Simulation summary

r2SCAN+D3(BJ) run on Al4As3GaP2 [Cm, no. 8] (remark: doubtful: it includes the strain energy of another functional's geometry) finished: energy of mixing from Al5P2As3 and Ga5P2As3 in the Imm2 structure = -0.381 meV/atom
hybrid DFT (HSE06) run on AlAs3Ga4P2 [Cm, no. 8] (remark: doubtful: it includes the strain energy of another functional's geometry) finished: energy of mixing from Al5P2As3 and Ga5P2As3 in the Imm2 structure = -2.204 meV/atom
r2SCAN+D3(BJ) run on Al2As3Ga3P2 [Cm, no. 8] (remark: doubtful: it includes the strain energy of another functional's geometry) finished: energy of mixing from Al5P2As3 and Ga5P2As3 in the Imm2 structure = 0.109 meV/atom